{"compound": "Cu2Al3", "space_group": "P-3m1", "method": "PET-OMat-S (machine-learned potential)", "remark": "without LO-TO splitting", "ω_max(Γ) [cm^-1]": 344}
{"compound": "Ti4ZrN4", "space_group": "I4/m", "system": "-4.5% biaxial strain in the (001) plane, other dimensions held", "method": "PBEsol", "remark": "without LO-TO splitting", "ω_max(Γ) [cm^-1]": 707}
{"compound": "Cr6PdPtN2", "space_group": "Fm-3m, cubic", "method": "PBEsol", "remark": "doubtful: the cells may be in different spin or electronic states, so their differences needn't come from the stated change; without LO-TO splitting", "ω_max(Γ) [cm^-1]": 682}
{"compound": "Li3TaSe2Te2", "space_group": "Cmm2, orthorhombic", "system": "under uniaxial strain of +1.5% in the [010] direction", "method": "PBEsol", "remark": "without LO-TO splitting", "ω_max(Γ) [cm^-1]": 384}